First-principles data

With PET-MAD, we obtain for Sn5Te7 (C2/m) (temperature: 800) a maximum minus minimum axial CTE (300–800 K, uMLIP MD) of 8.5 10⁻⁶/K.